Calculations on ordered Si0.5Ge0.5 [#38] with HSE06 hybrid DFT yield a mean atomic volume of 21.4 A^3/atom. Calculations on AlGa3Se4F4 [P3m1] with DFT-LDA yield a ΔHf of -1.57 eV/atom. With MS1, we obtain for K3F2Cl [#164] an electron effective mass m* of 0.55 m_e. Calculations on Rh3Nb2Ta [#123] with r2SCAN meta-GGA yield a cell length a of 2.849 angstrom, a cell length c of 11.55 angstrom, a crystallographic density Dx of 11.96 g/cm3 and a mean distance to the closest neighbouring atom of 2.776 angstrom. Calculations on Cu3Ag2Ta [#99] (at 8 GPa) with DFT (PBEsol) (remark: without LO-TO splitting) yield a highest Γ-point phonon frequency of 252 cm^-1. Calculations on RuW3 [#71] with r2SCAN meta-GGA yield a mean atomic volume of 15.4 A^3/atom. Calculations on InCsBr2 [#166] with B1WC yield a theoretical lowest direct band-gap energy E_dir of 3.700 eV. Calculations on FeCaOS [#4] (+2.4% biaxial strain in the (100) plane) with HSE06 hybrid DFT yield a d_max from Ca to its first coordination shell of 2.326 angstrom. Calculations on RhNaK2H6 [#164] with rev-vdW-DF2 yield a mean atomic volume of 16.3 A^3/atom. With PET-MAD-S 1.6+D3(BJ) (machine-learned potential), we obtain for HfZrS4 [C2/m] (-4.5% uniaxial strain along [010], other dimensions held) an E_strained − E_unstrained of 21.59 meV atom⁻¹ and a uniaxial tensile stress (negative in compression) of -6.881 GPa. Calculations on LiSb3O4Cl2 [#38] with DFT (PBEsol) yield a mean atomic volume of 16.2 A^3/atom. With rVV10, we obtain for Ta2Se [P4/nmm] (+1% biaxial strain in the (001) plane) (remark: without LO-TO splitting) a highest Γ-point phonon frequency of 206 cm^-1. Calculations on Si7C [#25] (-2.4% uniaxial strain along [010]) with HSE06 hybrid DFT yield a theoretical Eg of 0.21 eV. With LC-ωPBE, we obtain for YTlSSe [P-6m2] a theoretical Eg of 5.91 eV. With HSE06+D3, we obtain for F [R-3m] (at 1.5 GPa) a mean atomic volume of 13.7 A^3/atom. With TPSS, we obtain for Ti2ZrVGe2 [P-4m2] (remark: doubtful: it includes the strain energy of another functional's geometry) a ΔHf of -0.53 eV/atom. With HSE06 hybrid DFT, we obtain for zinc telluride [#181] (+2.4% biaxial strain in the (11-20) plane) a strain perpendicular to the (11-20) plane of -1.680 %. With B3PW91, we obtain for CrGaNbVO8 [Cm] a net spin moment of 0.25 μ_B/atom. With r2SCAN meta-GGA, we obtain for Pb3SnSe3Te [#160] an electron effective mass m* of 0.48 m_e. With DFT-LDA, we obtain for In2CuAgSeSTe2 [#1] (remark: doubtful: it includes the strain energy of another functional's geometry) a ΔE_mix vs. C2 AgCuIn2Se2Te2 and C2 AgCuIn2S2Te2 of -1.146 meV atom⁻¹. With optB88-vdW, we obtain for SnMo3Ti3Ge [#146] a density of states within about 0.2 eV of the Fermi energy of 1.079 states/eV per atom. With DFT-LDA, we obtain for PbGe [#12] (at 2 GPa) a lowest zone-center optical phonon frequency (negative if imaginary) of 27.79 cm^-1. With HISS, we obtain for AlNi2 [#36] (at 10 GPa) a density of states within about 0.2 eV of the Fermi energy of 0.314 states/eV per atom. Calculations on BaAs2B2O7 [#155] with r2SCAN meta-GGA yield a K0 of 95 GPa. Calculations on 15R-SiC [R3m] (+1.6% biaxial strain in the (11-20) plane) with r2SCAN+D3(BJ) yield an E_strained − E_unstrained of 9.364 meV atom⁻¹ and a mean biaxial stress (tension positive) of 8.954 GPa. Calculations on Mn6Mo2W [Fmmm] with r2SCAN meta-GGA (remark: doubtful: the cell and its end members may not have kept one structure) yield a ΔE_mix vs. I4/mmm Mn2Mo and I4/mmm Mn2W of 1.552 meV atom⁻¹. With r2SCAN meta-GGA, we obtain for Al3NAs2 [#119] a cell length a of 3.726 angstrom, a cell length c of 15.31 angstrom, a crystallographic density Dx of 3.825 g/cm3, a mean distance to the closest neighbouring atom of 2.213 angstrom, a minimum first-shell coordination distance d_min of N of 2.039 angstrom and a d_max from N to its first coordination shell of 2.039 angstrom. With PET-OMat-S (machine-learned potential), we obtain for Ag3Y2Ba [#123] a ΔHf of -0.29 eV/atom. Calculations on Tl3SeCl [#12] (on the lattice of Tl3SCl) with r2SCAN+rVV10 yield a lowest zone-center optical phonon frequency (negative if imaginary) of 15.36 cm^-1. Calculations on MnGe2I6 [#12] with HISS yield a net spin moment of 0.56 μ_B/atom. With HSE06 hybrid DFT, we obtain for SnAu6W [#123] a theoretical Eg of 0.00 eV. Calculations on Zn4Cu6VTa [#139] (at 10 GPa) with DFT (PBEsol) yield a theoretical Eg of 0.00 eV.